Simulation summary

Calculations on the (110) surface of rock-salt ScN (Fm-3m) (9.6 Å film) with r2SCAN meta-GGA yield a CBM depth below vacuum of 2.72 eV.
With DFT-LDA, we obtain for a (110) slab of ordered Rb₀.₅Na₀.₅F (P4/mmm) (5.3 Å thin film) a CBM depth below vacuum of 1.19 eV.
With r2SCAN meta-GGA, we obtain for the (100) surface of HfO2 (P42/nmc) (3.5 Å film) a CBM depth below vacuum of 1.96 eV. As measured, HfO2 (phase not stated) has an electron affinity of 2.7 eV.
Calculations on a (11-20) slab of ordered Ga₀.₆Al₀.₄Sb (R3m) (8.8 Å thin film) with DFT-LDA yield a CBM depth below vacuum of 4.14 eV.